At the r2SCAN+rVV10 level, TlSe-type InS2Tl shows a shear modulus G of 16 GPa and a modulus of elasticity of 43 GPa.

At the DFT (r2SCAN) level, Ni3PdZn4 in #139 shows a cell volume per atom of 12.2 A^3/atom.

At the DFT (r2SCAN) level, AlO3Rh in #160 shows a total magnetic moment per atom of 0.00 μB per atom.

According to r2SCAN+rVV10, a Bi2Pb3Te6(11-21) slab in #151 has a γ_surf of 0.40 J m⁻².

At the DFT (r2SCAN) level, CoCuSi4 in R-3m shows a density of 4.87 g/cc, a ΔE vs. competing phases of 110 meV per atom, a cohesive energy per atom of 4.65 eV per atom and a DOS(EF) of 0.26 per eV per atom.

At the DFT (r2SCAN) level, ordered Hf2Te0.5S0.5 in #194 shows an α²F-weighted log-average phonon energy from r2SCAN of 11.7 meV and a twice the first moment of the Eliashberg function α²F(ω) of 44 meV².

According to DFT (r2SCAN), Ga3Ir3Li3NbTa2 in #156 has a total magnetic moment per atom of 0.00 μB per atom.

At the DFT (r2SCAN) level, BaC18H in #174 shows a computed band gap of 0.00 eV.

According to Boltzmann equation in r2SCAN+U, Cu5MgO8 in #119 has a proportion of κ_lat carried by intermode tunnelling at 300 K calculated with r2SCAN+U of 3 % and a mean relative phonon linewidth at 300 K (r2SCAN+U) of 1.2 %.

At the r2SCANh level, NO3TaTi in #4 shows an enthalpy of formation of -2.73 eV per atom.

According to r2SCAN+rVV10, GeSe in #166 has a density of 5.27 g/cc, a cohesive energy per atom of 3.62 eV per atom and a DOS(EF) of 0.027 per eV per atom. In experiments on GeSe (Pnma), the cohesive energy is 642 kJ/mol (heats of formation). In experiments on GeSe (orthorhombic, Pnma), the density is 5.52 g/cm³.

According to vdW-DF-cx, HfNb2S9 in #11 has a density of 4.97 g/cc, a ΔE vs. competing phases of 31 meV per atom and a DOS(EF) of 0.22 per eV per atom.

According to r2SCAN+U, LaMnNbO6Sr in #7 has a maximum local magnetic moment of 4.21 μ_B, a net magnetization of 0.00 T and an energy change from FM to the most stable non-FM ordering of -7 meV per magnetic atom.

At the TASK level, AlO3Sc in #12 shows a computed difference between the minimum direct gap and the fundamental gap with the TASK functional of 0.19 eV.

At the linear response in r2SCAN level, ScZr2 in R-3m (spin-orbit: if heavy) shows an EPC constant λ of 0.93.

At the DFT (r2SCAN) level, Fe2MnGa in P4/mmm shows a total magnetic moment per atom of 2.04 μB per atom.